First-principles data

| compound | symmetry | case | theory | remark | result |
|---|---|---|---|---|---|
| TlNb6Se8 | P-3 | - | DFT (r2SCAN) | - | formation enthalpy -0.98 eV per atom |
| Ir<sub>4</sub>Si<sub>5</sub> | P2<sub>1</sub>/m, no. 11 | wavelength: 633, thickness: 10 | r2SCAN, for the best-conducting or the mean polarisation | above a zero of ε1 at 1.30 eV that is too damped to count | lowest plasmon energy for the electric field along the most conductive direction or averaged over directions 22.34 eV |
| trirutile Cr<sub>2</sub>WO<sub>6</sub> | - | temperature: 300, grain: 50, mass of: W, mass: 52.0 | Boltzmann equation in r2SCAN+U, with W's mass set to 52 | without scattering by spins | average lattice thermal conductivity at 300 K (BTE, r2SCAN+U) with the atomic mass of one element changed 35.42 W m-1 K-1; lattice thermal conductivity along the most conductive direction at 300 K from the Boltzmann transport equation (r2SCAN+U, atomic mass of one element changed) 39.28 W m-1 K-1; lattice thermal conductivity along the least conductive direction at 300 K (BTE, r2SCAN+U, atomic mass of one element modified) 33.48 W m-1 K-1; ratio of highest to lowest directional lattice thermal conductivity at 300 K from the Boltzmann transport equation with r2SCAN+U and a modified atomic mass for one element 1.17; r2SCAN+U BTE mean phonon thermal conductivity κ<sub>ph</sub> at 300 K with no isotope disorder and the mass of one element substituted 35.91 W m-1 K-1; a-axis lattice thermal conductivity at 300 K (BTE, r2SCAN+U, atomic mass of one element modified) 33.48 W m-1 K-1 |
| NaSrAs | P-62m, no. 189 | (10-11) slab | DFT (r2SCAN) | - | specific surface energy 0.66 J/m^2 |